Simulation summary

Within HSE06@PBE, SnS2 in I-42d ((100) biaxial strain, ε_∥ = -4.5%, ε_⊥ = 0) is found to have a computed minimum direct energy gap of 2.428 eV. Measurements on unstrained SnS2 (CdI2 type, P-3m1) find a smallest direct gap of 2.88 eV (single crystal, forbidden direct transitions, optical absorption). Within PW91, Cu2BaO2 in I41/amd (-4.5% (100) biaxial strain) is found to have an electron effective mass m* of 0.33 m_0. AlNiCoTi in P4mm was studied in DFT (PBEsol), where its magnetization M equals 0.2 μ_B/atom. Ga2YN3 in C2/c (at the lattice parameters of YSc2N3) was studied in HSEsol, where its computed minimum direct energy gap equals 1.775 eV. Within DFT (PBE), W2CrTi3N6 in P-6 (remark: doubtful) is found to have a DOS near E_F (about ±0.4 eV) of 0.281 states/eV per atom. Within DFT (PBEsol), ordered Sn0.5Ge0.5Te in R-3m (+3.6% (0001) biaxial strain) is found to have a volume of 29 Å³/atom. Within MACE-MPA-0 (machine-learned potential), Nb2YKO6 in P4/mmm is found to have an elastic constant C44 of 40.96 GPa, a Poisson's ratio (Hill) of 0.339, a longitudinal sound speed in the polycrystalline material of 7.143 km/s, a transverse acoustic velocity v_T in polycrystalline form of 3.525 km/s and a Debye temperature from elastic constants of 497.9 K. SrCuVF6 in P-31c was studied in PBE+U, where its magnetization M equals 0.2 μ_B/atom. ordered Hf0.5Zr0.5O2 in Pc was studied in DFT (PBE), where its orientationally averaged effective hole mass (harmonic average) equals 1.842 m_0. A 2D sheet of HfSe2 (both in-plane lattice constants changed by +1%) was studied in HSE06 hybrid DFT, where its computed minimum direct energy gap equals 2.278 eV. defect chalcopyrite CdAl2Te4 in I-4 (+3% biaxial strain in the (001) plane) was studied in HSE06 hybrid DFT, where its computed bandgap equals 2.5 eV. NbWTe4 in P-6m2 (-1% uniaxial strain along [1-100]) was studied in rev-vdW-DF2, where its DOS near E_F (about ±0.2 eV) equals 0.603 states/eV per atom, its energy difference ΔE with respect to the unstrained lattice equals 0.912 meV atom⁻¹ and its axial stress under uniaxial loading (tensile positive) equals -1.003 GPa. Within rev-vdW-DF2, a 2D sheet of GeSc2Te4 (both in-plane lattice constants changed by -1.2%) is found to have a computed bandgap of 0.0 eV. Within CHGNet 0.3.0 (machine-learned potential), InCuPd2 in P-6m2 (at 4 GPa) is found to have a volume of 16 Å³/atom. Ga2PAs in R3m (on the lattice of In2PAs) was studied in PET-OMat-S (machine-learned potential), where its min. optical phonon freq. at Γ (imag. as negative) equals 73.80 1/cm. Within r²SCAN+D3(BJ), 2H-NbSe2 ((0001) biaxial strain, ε_∥ = +1%, ε_⊥ = 0) is found to have a nearest-neighbor distance averaged over all atoms of 2.605 Å, a d_min(Se–first shell) of 2.605 Å and a distance from selenium to the furthest atom in its first coordination sphere of 2.605 Å. Nb2SrBaO6 in Fm-3m was studied in DFT-LDA, where its DOS near E_F (about ±0.2 eV) equals 0.255 states/eV per atom. AlCuNiTi in P4mm was studied in DFT (PBE), where its min. optical phonon freq. at Γ (imag. as negative) equals 145.1 1/cm. Within r2SCAN meta-GGA, InSc2YN4 in P2/m ([001] axis strained uniaxially by -0.5%) is found to have a volume of 13 Å³/atom. Within DFT (PBEsol), InGaN2 in P-4m2 (+2% uniaxial strain along [100]) is found to have an energy difference ΔE with respect to the unstrained lattice of 3.113 meV atom⁻¹ and an axial stress under uniaxial loading (tensile positive) of 3.864 GPa. CsSb in F-43m was studied in revTPSS, where its DOS near E_F (about ±0.2 eV) equals 5.407 states/eV per atom and its mean magnitude of the group velocity on the Fermi surface equals 0.616 10⁵ m/s. ScLiAg2Cl6 in Fm-3m was studied in DFT (PBE), where its formation energy per atom equals -1.2 eV/atom. NaSi in C2/c (+0.8% (001) biaxial strain) was studied in HSE06@PBE, where its computed minimum direct energy gap equals 1.809 eV. Within DFT (PBEsol), CaYPS in P4/mmm (on the lattice of CaYAsS) is found to have a nearest-neighbor distance averaged over all atoms of 2.848 Å and an average P-site bond length (6 nearest neighbors) of 2.849 Å.